Crystal  Space group  Method  States at Fermi level with spin-orbit coupling [per eV per atom]
BaAu₂Al₂  I4/mmm  r²SCAN  0.58